Calculations on electrons in monoclinic Ag6Te2Se (C2/m) with r2SCAN + SOC (remark: The undoped crystal's own electrons and holes change the coefficient by 10 μV/K or more up to 10¹⁸ per cm³ at 300 K, up to 10¹⁹ at 600 K and up to 10¹⁹ at 900 K, and the second set's often at heavier doping and lower temperature too. Those values hang on the gap, and on giving electrons and holes the same relaxation time. r2SCAN usually makes a gap too narrow. HSE06 gives these bands a gap of 0.07 eV) yield a peak τ-scaled power factor σS²/τ at 300 K under the constraint abs(S) ≥ 100 μV K⁻¹ of 2.4 ×10¹⁰ W/(m K² s) and a peak τ-scaled power factor σS²/τ at 600 K under the constraint abs(S) ≥ 100 μV K⁻¹ of 5.5 ×10¹⁰ W/(m K² s).

With r2SCAN + SOC, we obtain for holes in rhombohedral Bi3Mg2Sb3O14 (R-3m) a maximum PF/τ at 300 K of 12 ×10¹⁰ W/(m K² s), a maximum PF/τ at 600 K of 14 ×10¹⁰ W/(m K² s) and a maximum PF/τ at 900 K of 15 ×10¹⁰ W/(m K² s).

With r2SCAN + SOC, we obtain for electrons in LaOS (Cmce) a maximum PF/τ at 300 K of 59 ×10¹⁰ W/(m K² s), a maximum PF/τ at 600 K of 100 ×10¹⁰ W/(m K² s) and a maximum PF/τ at 900 K of 120 ×10¹⁰ W/(m K² s).

Calculations on electrons in triclinic TeSO5 (P-1) with HSE06 + SOC (remark: The electrons are so heavy that they may hop rather than move in bands, which the calculation assumes) yield a maximum PF/τ at 300 K of 4.1 ×10¹⁰ W/(m K² s), a maximum PF/τ at 600 K of 3.8 ×10¹⁰ W/(m K² s) and a maximum PF/τ at 900 K of 3.4 ×10¹⁰ W/(m K² s).

Calculations on holes in tetragonal Hf2Ni2GaSb (I-42d) with HSE06 + SOC yield a maximum PF/τ at 300 K of 16 ×10¹⁰ W/(m K² s), a maximum PF/τ at 600 K of 40 ×10¹⁰ W/(m K² s) and a maximum PF/τ at 900 K of 58 ×10¹⁰ W/(m K² s).

With r2SCAN + SOC, we obtain for holes in NiAs-type MgTe (P63/mmc) (remark: The undoped crystal's own electrons and holes change the coefficient by 10 μV/K or more up to 10¹⁸ per cm³ at 900 K, and the second set's often at heavier doping and lower temperature too. Those values hang on the gap, and on giving electrons and holes the same relaxation time. r2SCAN usually makes a gap too narrow. HSE06 gives these bands a gap of 1.24 eV) a maximum PF/τ at 300 K of 6.3 ×10¹⁰ W/(m K² s), a maximum PF/τ at 600 K of 19 ×10¹⁰ W/(m K² s) and a maximum PF/τ at 900 K of 36 ×10¹⁰ W/(m K² s).

With HSE06 + SOC, we obtain for electrons in P2S7 (P21/c) a maximum PF/τ at 300 K of 8.6 ×10¹⁰ W/(m K² s), a maximum PF/τ at 600 K of 13 ×10¹⁰ W/(m K² s) and a maximum PF/τ at 900 K of 15 ×10¹⁰ W/(m K² s).

With r2SCAN + SOC, we obtain for holes in orthorhombic CaMg2ZnF8 (Cmmm) a maximum PF/τ at 300 K of 29 ×10¹⁰ W/(m K² s), a maximum PF/τ at 600 K of 32 ×10¹⁰ W/(m K² s) and a maximum PF/τ at 900 K of 32 ×10¹⁰ W/(m K² s).